{"formula": "Co3Pd", "sg": "P63/mmc", "case": "(10-10) surface, 8.9 Å film", "xc": "HISS", "remark": "doubtful: the result may owe much to the strain of another method's geometry", "WF [eV]": 4.28}
{"formula": "PtNiCu6", "sg": "C2/m", "case": "(010) surface, 5.5 Å film", "xc": "DFT (PBEsol)", "specific surface energy [J m-2]": 2.01}
{"formula": "VGeSb", "sg": "P4/nmm", "xc": "DFT (PBEsol)", "lowest optical-branch frequency at the BZ center (negative for an imaginary mode) [1/cm]": 109.0}
{"formula": "Hf2Al", "sg": "I4/mcm", "case": "(100) slab, 16.9 Å slab", "xc": "MS-PBEl", "WF [eV]": 3.20}
{"formula": "CuHgInTe3", "sg": "Cm", "case": "(010) slab, 11.1 Å slab", "xc": "WC", "IP [eV]": 4.73}
{"formula": "BaSr3Zn2", "sg": "C2/m", "xc": "r2SCAN+D3(BJ)-ATM", "mean atomic volume [Å³/atom]": 41.5}
{"formula": "Nb8Pt", "sg": "I4/mmm", "xc": "SevenNet-l3i5 (machine-learned potential)", "lowest optical-branch frequency at the BZ center (negative for an imaginary mode) [1/cm]": 68.02}
{"formula": "FrAt", "sg": "Pm-3m", "case": "(110) surface, 9.9 Å film", "xc": "hybrid DFT (HSE06)", "theoretical band gap [eV]": 3.25}
{"formula": "TaMo5", "sg": "P-3m1", "case": "(11-20) slab, 8.9 Å slab", "xc": "hybrid DFT (HSE06)", "WF [eV]": 4.65}
{"formula": "Mg3CdAsSe2I", "sg": "P1", "xc": "PET-OMat-S (machine-learned potential)", "G_Hill [GPa]": 13.78, "isotropic Young's modulus in the Voigt–Reuss–Hill (VRH) scheme [GPa]": 36.54, "maximum zone-centre phonon frequency ω_max of the modelled cell [1/cm]": 300.2, "Cd4AsSe2I–Mg4AsSe2I mixing energy (I-4 endmembers as reference) [meV atom⁻¹]": -6.196, "Poisson's ratio (Voigt–Reuss–Hill average)": 0.326, "longitudinal wave speed cL in a polycrystal [km s⁻¹]": 3.771}
{"formula": "BaMgIn3", "sg": "I-4m2", "case": "(100) surface, 7.2 Å film", "xc": "DFT (PBEsol)", "WF [eV]": 3.66}
{"formula": "Nb2NiAs", "sg": "P21/m", "case": "(010) slab, 5.4 Å slab", "xc": "SevenNet-0 (machine-learned potential)", "specific surface energy [J m-2]": 1.75}
{"formula": "Sc2SiS", "sg": "R-3m", "xc": "DFT (PBEsol)", "density of states within about 0.2 eV of the Fermi energy [states/eV per atom]": 0.365, "average Fermi velocity [10⁵ m/s]": 3.938, "G_Hill [GPa]": 37.60, "isotropic Young's modulus in the Voigt–Reuss–Hill (VRH) scheme [GPa]": 99.05, "stiffness matrix element C11 [GPa]": 120.9, "stiffness matrix element C12 [GPa]": 71.03}
{"formula": "Au4Ag4Sn", "sg": "I4/mmm", "case": "neutral V_{Au} defect, supercell size: 27 atoms", "xc": "r2SCAN+SOC", "density of states within about 0.4 eV of the Fermi energy [states/eV per atom]": 0.280}
{"formula": "TaMo2W6", "sg": "Imm2", "xc": "DFT (r2SCAN)", "crystal density [g cm⁻³]": 16.92, "avg. NN distance rNN [Å]": 2.733, "cell parameter a [Å]": 3.177, "cell parameter along the b axis [Å]": 9.548, "length of lattice vector c [Å]": 9.549, "average distance from W to its 8 nearest neighbors [Å]": 2.753}
{"formula": "HfZrS2Se2", "sg": "Cm", "case": "2D form, 2 layers thick", "xc": "rVV10", "direction-averaged hole mass mh (harmonic mean) [m_e]": 0.222}
{"formula": "Sr2PtH6", "sg": "Cmce", "case": "(110) slab, 5.1 Å slab", "xc": "DFT (r2SCAN)", "theoretical smallest direct gap [eV]": 2.790}
{"formula": "Bi2S2Se", "sg": "R-3m", "xc": "rVV10", "remark": "without LO-TO splitting", "highest-frequency Γ mode without LO–TO splitting [1/cm]": 241}
{"formula": "YOs2Si2", "sg": "I4/mmm", "xc": "r2SCAN+SOC", "remark": "doubtful: it includes the strain energy of another functional's geometry", "E_f [eV/atom]": -0.78}
{"formula": "Si4CGe3", "sg": "Pmm2", "case": "neutral Si_{Ge} defect (site 2 of 2), supercell size: 32 atoms", "xc": "DFT (r2SCAN)", "mean outward displacement of first-shell atoms from the defect site [Å]": -0.031, "largest displacement of a host atom [Å]": 0.033}
{"formula": "Hf6InPb", "sg": "P-6m2", "xc": "DFT (PBEsol)", "density of states within about 0.4 eV of the Fermi energy [states/eV per atom]": 0.796, "G_Hill [GPa]": 44.77, "isotropic Young's modulus in the Voigt–Reuss–Hill (VRH) scheme [GPa]": 118.8, "maximum zone-centre phonon frequency ω_max of the modelled cell [1/cm]": 154.0, "Poisson's ratio (Voigt–Reuss–Hill average)": 0.327, "longitudinal wave speed cL in a polycrystal [km s⁻¹]": 3.577}
{"formula": "Sc2RuBi", "sg": "P4/mmm", "case": "(110) slab, 6.9 Å slab", "xc": "hybrid DFT (HSE06)", "WF [eV]": 3.75}
{"formula": "BaAu2Sn2", "sg": "P4/nmm", "case": "(100) surface, 7.1 Å film", "xc": "DFT-LDA", "remark": "doubtful: it includes the strain energy of another functional's geometry", "specific surface energy [J m-2]": 1.01}
{"formula": "IrSn", "sg": "P-3m1", "case": "Sr_{Ir} defect, 1 of 18 replaced", "xc": "DFT (PBEsol)", "density of states within about 0.4 eV of the Fermi energy [states/eV per atom]": 0.434}